First-principles data

According to B3LYP-D4/C-PCM, aqueous Si(OH)-O at a corner of the prism Si6O9, on the edge between its two triangles, whose other corners bear H (before any attack on the bond shown by the dash) has a Si–O distance to the leaving group of 1.629 Å. At the B3LYP-D4/C-PCM level, the third transition state in the aqueous cleavage of the Si-O bond of Si(OH)3-OTi(OH)3 (a cluster model of a silicate of Ti) by water (helped by H3PO4) (3 further explicit waters, etchant at 1 mol/L, associative path; at this point: Si-O breaks and H transfer) shows a Si–O distance to the leaving group of 1.926 Å and a modulus of the imaginary frequency ω_i of 593 cm-1. At the B3LYP-D4/C-PCM level, the intermediate in the aqueous cleavage of the Si-O bond of C8H24O4Si4 (SMILES C[Si]1(C)O[Si](C)(C)O[Si:1](C)(C)[O:2][Si](C)(C)O1, between its mapped atoms) by OH⁻ (3 further explicit waters, etchant at 1 mol/L, associative path; at this point: adduct) shows a Si–O distance to the leaving group of 1.859 Å. According to B3LYP-D4/C-PCM, the third intermediate in the aqueous cleavage of the Si-O bond of Si(OH)3-OAl(OH)2(H2O) (a cluster model of a silicate of Al) by water (helped by H3PO4) (3 further explicit waters, etchant at 1 mol/L, associative path; at this point: adduct) has a Si–O distance to the leaving group of 1.963 Å.